r2SCAN+SOC + Boltzmann transport predicts that Li₂AgAl (space group #216) (remark: the same calculation in r2SCAN missed its lab check) has an electron mean free path at 295 K, as ρλ over the phonon-limited resistivity of 13.3 nm and a current-weighted electron mean free path at 295 K of 13.9 nm.

r²SCAN gives a Mn-on-Ni substitution in NiAl (nickel monoaluminide) (space group #221) (remark: not checked against measurements; it's magnetic in only some functionals) a formation energy relative to that of Mn's most stable site (extreme Ni-rich limit, where a native defect costs no energy) of 1.62 eV, a formation energy relative to that of Mn's most stable site (extreme Al-rich limit, where a native defect costs no energy) of 0.00 eV and a formation energy relative to that of Mn's most stable site (chemical potentials midway between their two extremes) of 0.60 eV.